AlCaNi₂Si in I-4m2, no. 119
functional: r2SCAN meta-GGA
volume: 16 Å³/atom

Au₃In₂Pd₃ in Pmmm, no. 47
functional: TPSS
remark: doubtful: the k-mesh, or the interpolation on it, may be too coarse
density of states within about 0.2 eV of the Fermi level: 0.367 states/eV per atom

tungsten(VI) oxide in Pbcn, no. 60, uniaxial strain ∥ [001]: +2.4%
functional: PBEsol0
calculated band gap: 3.6 eV
lab value: unstrained WO3 (monoclinic I (γ-WO3), P21/c): band gap 2.79 eV (powder, sheet-like crystals, mainly {002} facets)

As₄CaIn₂Sr₂ in C2/m, no. 12
functional: r2SCAN meta-GGA
volume: 27 Å³/atom

BrIrTe in Pmmn, no. 59
functional: LDA (VWN)
density of states within about 0.2 eV of the Fermi level: 0.194 states/eV per atom

CoFePb in P6₃/mmc, no. 194
functional: TM
magnetic moment: 1.3 μB/atom

BrPdS in C2/m, no. 12, ε_biax = +1.5% in the (001) plane
functional: evGW@r2SCAN
calculated band gap: 2.0 eV

Bi₂O₈PTa in P2/c, no. 13
functional: DFT (PBEsol)
hole mass (harmonic mean over directions): 1.203 m_e

Pb₄Se₃SnTe₂ in R3m, no. 160
functional: PET-OMat-S (machine-learned potential)
formation energy: -0.5 eV/atom

BaBi₂Co in Cmcm, no. 63, FM
functional: r2SCAN meta-GGA
density of states within about 0.4 eV of the Fermi level: 0.490 states/eV per atom
spin polarisation near the Fermi level: -15.07 %
largest spin moment on one atom: 1.544 μB

AuBi₂F₈ in C2/m, no. 12
functional: WC
formation energy: -2.0 eV/atom

C₄H₆Cl₁₀Si₄ in P-1, no. 2
functional: r2SCAN+D3(BJ)
longest distance from H to its first shell of neighbours: 1.101 Å

KO₃RbSn₂ in R-3m, no. 166
functional: HSE06 hybrid DFT
onset of strong absorption (10 per μm): 3.174 eV
refractive index at 193 nm: 1.548
extinction coefficient at 193 nm: 0.666

Ba₃Br₁₄SrZn₃ in P31m, no. 157
functional: HSE12s
calculated band gap: 4.2 eV

CsPbInCl6 in P312, +0.75% biaxial strain in the (0001) plane
functional: r2SCAN meta-GGA
energy relative to the unstrained cell: 0.292 meV/atom
mean in-plane stress, positive in tension: 0.189 GPa

Al₇InN₂P₆ in Pmm2, no. 25, uniaxial strain ∥ [010]: -2.4%
functional: r2SCAN-L
energy relative to the unstrained cell: 5.801 meV/atom
uniaxial stress, positive in tension: -3.994 GPa